Ta2Nb (I4/mmm, no. 139) by PBEsol -> mean atomic volume 17.6 A^3/atom
MgLa2Ir3Ga4 (P-4m2, no. 115) by r²SCAN -> DOS near EF (about ±0.4 eV) 0.644 states/eV per atom
chalcopyrite silver indium ditelluride, Pt_In defect, 1 in 8 by HSE06 (remark: doubtful: it includes the strain energy of another functional's geometry) -> substitutional energy 2.22 eV
La3Pt3P2, slab cut parallel to the (001) plane, about 8 Å thick (on the ordered crystal's own axes), with Ag for the outermost Pt by PBEsol -> mean distance to the closest neighbouring atom 2.720 Å, vertical height h between the lowest and highest atoms 6.213 Å, distance from a substituted site to the nearest host atom in the film 2.516 Å
CsHPtF6 (C2, no. 5), Ga_Pt defect, 1 in 4 by r²SCAN+rVV10 -> net spin magnetisation per cell 1 Bohr magnetons, largest local spin magnetic moment μ_spin 0.188 Bohr magnetons
(010)-oriented CdZnS2 surface (Pmc2_1, no. 26), 6.9 Å film by r²SCAN -> surface energy 0.45 J m⁻²
In3P2As (Cc), (010) surface, 18.9 Å film by LAK -> ionisation energy 5.42 eV
Al10Ge2O19 (Cmc2_1, no. 36), F_O defect (site 15 of 15), 1 in 38 by PBEsol -> net spin magnetisation per cell 1 Bohr magnetons, largest local spin magnetic moment μ_spin 0.178 Bohr magnetons
K8Au2TeCl5 (Fmm2, no. 42), close pair by M11 -> theoretical width of the largest electronic gap close to EF 6.664 eV, theoretical highest occupied to lowest unoccupied eigenvalue gap 6.664 eV
Te2As2Se (R-3m, no. 166), two-dimensional (2D) nanosheet, 3 layers by LAK -> theoretical lowest direct band-gap energy E_dir 0.811 eV
Mg3HfTi2N6 (C2/m, no. 12), N_i[0] defect, 48-atom cell, from the pure elements by LDA (remark: doubtful: it includes the strain energy of another functional's geometry) -> E_f 2.67 eV
Zr5Pb3Te (P6_3/mcm, no. 193), V_Zr[0] defect (7-fold site), 36-atom cell by r²SCAN -> DOS near EF (about ±0.4 eV) 0.512 states/eV per atom